Simulation summary

LDA run on Co2Pu in Fd-3m, cubic, point defect Ru_Co, 1-in-16 replacement (remark: doubtful) finished: mean density of states in a window of roughly ±0.4 eV centred on EF = 2.328 states/eV per atom, spin polarisation near the Fermi level = 68.10 %, total spin moment ms of the cell = 27.43 μB, largest local magnetic moment (spin contribution) = 4.341 μB
PBEsol run on Al4Ti12C7P in P-3m1, trigonal, pair arrangement: intermediate finished: mean density of states in a window of roughly ±0.4 eV centred on EF = 0.365 states/eV per atom
r2SCAN run on TiCoNiGa in F-43m, Mo substituting for Ti, 1 in 8 finished: mean density of states in a window of roughly ±0.4 eV centred on EF = 0.411 states/eV per atom, spin polarisation near the Fermi level = -7.58 %, total spin moment ms of the cell = 17.1 μB, largest local magnetic moment (spin contribution) = 1.493 μB
r2SCAN+rVV10 run on MoTaSe3Te in Pmm2, orthorhombic, point defect V_Te^0, 24-atom supercell (remark: doubtful: the cells may differ in a second way, such as a distortion that only some of them made, so their differences needn't come from the stated change) finished: mean density of states in a window of roughly ±0.4 eV centred on EF = 0.459 states/eV per atom
optB88-vdW run on Mo4W2C5Si in P3m1, trigonal, substitutional vanadium on the W site (6-fold site), 25% V doping finished: mean density of states in a window of roughly ±0.4 eV centred on EF = 0.401 states/eV per atom
vdW-DF2 run on V3P in I-4, tetragonal finished: mean density of states in a window of roughly ±0.4 eV centred on EF = 0.911 states/eV per atom
PBEsol run on NiCrP in P-62m, hexagonal, point defect As_P (9-fold site), 1-in-9 replacement finished: mean density of states in a window of roughly ±0.4 eV centred on EF = 0.901 states/eV per atom, spin polarisation near the Fermi level = -4.91 %, total spin moment ms of the cell = 10.3 μB, largest local magnetic moment (spin contribution) = 1.164 μB
GFN1-xTB (tight binding) run on gamma-Ti3O5 in C2/c finished: mean density of states in a window of roughly ±0.4 eV centred on EF = 1.373 states/eV per atom
r2SCAN run on Hf2PdSi2 in Immm, Al substituting for Si, 1 in 16 finished: mean density of states in a window of roughly ±0.4 eV centred on EF = 0.508 states/eV per atom
PBEsol run on SnGe3 in Cmcm, neutral Ge vacancy (next to 2 Ge and 2 Sn), 32-atom cell finished: mean density of states in a window of roughly ±0.4 eV centred on EF = 0.241 states/eV per atom
BEEF-vdW run on W5Ta2Ti in I4/mmm, tetragonal, point defect Sc_Ti, 1-in-4 replacement finished: mean density of states in a window of roughly ±0.4 eV centred on EF = 0.917 states/eV per atom
r2SCAN run on Ni2MoTi3 in P4/mmm, tetragonal, point defect V_Ti^0 (next to 8 Ni and 6 Ti), 24-atom supercell finished: mean density of states in a window of roughly ±0.4 eV centred on EF = 0.911 states/eV per atom
r2SCAN run on In3Te4 in R-3m, rhombohedral, point defect W_In (site 1 of 2), 1-in-12 replacement finished: mean density of states in a window of roughly ±0.4 eV centred on EF = 0.393 states/eV per atom
PBEsol run on WTa2O6 in P4_2/mnm, tetragonal finished: mean density of states in a window of roughly ±0.4 eV centred on EF = 0.350 states/eV per atom, GH = 116.3 GPa, modulus of elasticity (Hill average) = 305.8 GPa, stiffness matrix element C11 = 364.0 GPa, stiffness matrix element C12 = 282.1 GPa, stiffness matrix element C13 = 184.6 GPa
PBEsol run on Ir2Ba in P4_332, cubic, point defect O_i^0, 24-atom supercell finished: mean density of states in a window of roughly ±0.4 eV centred on EF = 0.580 states/eV per atom
PBEsol run on InZr4C2Se in P-6m2, hexagonal, point defect Hf_Zr (site 2 of 2), 1-in-16 replacement finished: mean density of states in a window of roughly ±0.4 eV centred on EF = 0.254 states/eV per atom